We ran r2SCAN+rVV10 on (001)-oriented polar orthorhombic Hf0.5Zr0.5O2 (space group Pca2_1) between short-circuited titanium-terminated TiN(111) electrodes (8 cation planes thick, ordered alloy, rock-salt TiN strained to fit the film, abrupt single-domain model, polarization counted from cubic fluorite, with Al in place of the metal of the electrode's first plane at its top interface, polarized away from the top interface, at the interface that the polarization points toward) (remark: not checked against measurements; the film became distorted at an interface; the film reconstructed here) and found that its N_contacts/A for O(film)–Ti(electrode) is 22.7 per nm², its shortest O(film)–Ti(electrode) distance is 2.06 Å, its mean interfacial bond length between film O and electrode Ti is 2.16 Å, its N_contacts/A for Hf(film)–Ti(electrode) is 12.6 per nm², its shortest Hf(film)–Ti(electrode) distance is 2.89 Å and its mean interfacial bond length between film Hf and electrode Ti is 3.25 Å.
We ran r2SCAN+rVV10 on (001)-oriented polar orthorhombic ZrO2 (space group Pca2_1) between short-circuited carbon-terminated TiC(111) electrodes (8 cation planes thick, rock-salt TiC strained to fit the film, single domain, polarization counted from cubic fluorite, polarity named as it started, at the interface that the polarization points toward) (remark: not checked against measurements; the film didn't stay uniform, so its phase and any polarization are only the starting ones; an electrode reconstructed; an interface reacted; the film reconstructed here) and found that its N_contacts/A for O(film)–Ti(electrode) is 11.3 per nm², its shortest O(film)–Ti(electrode) distance is 2.00 Å, its mean interfacial bond length between film O and electrode Ti is 2.11 Å, its N_contacts/A for Zr(film)–C(electrode) is 26.3 per nm², its shortest Zr(film)–C(electrode) distance is 2.24 Å and its mean interfacial bond length between film Zr and electrode C is 2.54 Å.
When a shorted capacitor of polar (Pca21) ZrO2 (001) between Ti-ended TiN(111) electrodes (8 cation planes thick, rock-salt TiN strained to fit the film, abrupt single-domain model, polarization counted from cubic fluorite, with 1/2 O removed and 1/2 F added for each outermost cation at its top interface, polarized toward the top interface, at the interface that the polarization points away from) is calculated with r2SCAN+rVV10 (remark: not checked against measurements), the N_contacts/A for O(film)–Ti(electrode) is 22.5 per nm², the shortest O(film)–Ti(electrode) distance is 2.08 Å, the mean interfacial bond length between film O and electrode Ti is 2.15 Å, the N_contacts/A for Zr(film)–Ti(electrode) is 25.0 per nm², the shortest Zr(film)–Ti(electrode) distance is 2.92 Å and the mean interfacial bond length between film Zr and electrode Ti is 3.44 Å.